formula	space group	case	functional	remark	result
ordered Hf₀.₈Zr₀.₂Se₂	C2/m	sheet, 1-layer	LDA	-	directionally averaged hole effective mass (harmonic mean) 0.171 m₀
ordered W₀.₅Mo₀.₅Al₅	P312	Zn substitutional on Al (site 4 of 5), 1 in every 40 substituted	WC	doubtful: it includes the strain energy of another functional's geometry	substitutional energy 0.37 eV
Mg2AuCd	Fm-3m	(110) surface, 7.1 Å film	GGA-PBEsol	-	average DOS within approximately ±0.2 eV of the Fermi level 0.379 states/eV per atom
Ti₂AlC MAX phase(112̄0) surface	P6₃/mmc	4.6 Å thick film	GGA-PBEsol	-	surface energy per unit area 2.67 J m-2